[r²SCAN] stannite-type CuMn₂InSe₄: lowest optical phonon at the zone centre (negative if imaginary) = 59.28 cm⁻¹
[r²SCAN] W₄Cr (#87): lowest optical phonon at the zone centre (negative if imaginary) = 142.3 cm⁻¹
[r²SCAN] Na₃InI₂Cl₄ (#2), +2% (001) biaxial strain: lowest optical phonon at the zone centre (negative if imaginary) = 25.54 cm⁻¹
[PBEsol] FrNa₂TaO₄ (#121): lowest optical phonon at the zone centre (negative if imaginary) = 72.71 cm⁻¹, mean electronic relative permittivity = 3.036, long-wavelength refractive index (mean over directions) = 1.742, birefringence (extraordinary less ordinary index) = 0.009
[EAM (force field)] Ta₄Co₃ (#191): lowest optical phonon at the zone centre (negative if imaginary) = 74.39 cm⁻¹
[MACE-MPA-0 (machine-learned potential)] YMnPb (#194): lowest optical phonon at the zone centre (negative if imaginary) = 53.56 cm⁻¹
[PET-MAD-S 1.6 (machine-learned potential)] Pb3Ge2S3Se2 (R3m): lowest optical phonon at the zone centre (negative if imaginary) = 22.24 cm⁻¹
[r²SCAN] LiHg2TlSe2S2 (C2): lowest optical phonon at the zone centre (negative if imaginary) = 26.59 cm⁻¹